compound, space group, theory, result
CoSeO3·2H2O, P21/c, r2SCAN+U, B/G ratio 2.06; longitudinal sound velocity vL 4.99 km/s; transverse sound velocity 2.71 km/s; mean sound velocity vm 3.02 km/s; Debye temp. 421 K; minimum lattice thermal conductivity 1.3 W/m·K
PbZrSiO5, C2/c, r2SCAN, atomic volume 13.8 Å^3/atom
HfRhIrGa, "I-4m2, no. 119", r2SCAN, "ε″ (interband, 0.5 eV) 9.8; ε″ (interband, 0.75 eV) 10; ε″ (interband, 1 eV) 11; ε″ (interband, 1.25 eV) 12; ε″ (interband, 1.5 eV) 12; ε″ (interband, 2 eV) 16"
LaRuRhSi2, "I-4m2, no. 119", r2SCAN, rigidity modulus 88.2 GPa; Young's modulus 216 GPa; Poisson's ratio (μ) 0.23; ρ 7.47 g cm⁻³; K 125 GPa; universal anisotropy 0.49
Rb3AuPb4, Pmmn, r2SCAN, mean Bader basin volume V_Bader of Rb 33.8 Å^3; mean Bader basin volume V_Bader of Au 35.0 Å^3; mean Bader basin volume V_Bader of Pb 48.6 Å^3
K2Pd(SeO4)2, "P-1, no. 2", r2SCAN, electron effective mass at 2° from the a axis 2.3 m0; electron effective mass at 14° from [01−1] 27 m0
ZrNbAg, "P4/nmm, no. 129", r2SCAN, mean Bader basin volume V_Bader of Zr 16.5 Å^3; mean Bader basin volume V_Bader of Nb 20.6 Å^3; mean Bader basin volume V_Bader of Ag 20.6 Å^3
Co8Cu, "I4/mmm, no. 139", r2SCAN, N(EF) 0.62 per eV per atom
LuRuO4, "P21/c, no. 14", r2SCAN, E_hull 0.0 meV/atom; E_coh per atom 5.94 eV/atom; ρ 8.11 g cm⁻³
RbBeCl3, "C2/m, no. 12", r2SCAN+rVV10, formation energy per atom -2.02 eV/atom
Mn2WSi, Fm-3m, r2SCAN, N(EF) 0.25 per eV per atom
CoGa2S4, I-4, r2SCAN, mean atoms-in-molecules (AIM) charge on Co 0.95 e; mean atoms-in-molecules (AIM) charge on Ga 1.31 e; mean atoms-in-molecules (AIM) charge on S -0.89 e
Li2Al2CrSbO8, "Cm, no. 8", r2SCAN+U, formation energy per atom -2.61 eV/atom
NaAgMnTe2, P3m1, r2SCAN+rVV10, average electron effective mass 1.60 m0
EuHfF7, "P21, no. 4", r2SCAN, saturation magnetization 0.49 T
YMnAl2, "Cmcm, no. 63", r2SCAN, "ε″ (interband, 0.5 eV) 32; ε″ (interband, 0.75 eV) 27; ε″ (interband, 1 eV) 19; ε″ (interband, 1.25 eV) 21; ε″ (interband, 1.5 eV) 26; ε″ (interband, 2 eV) 22"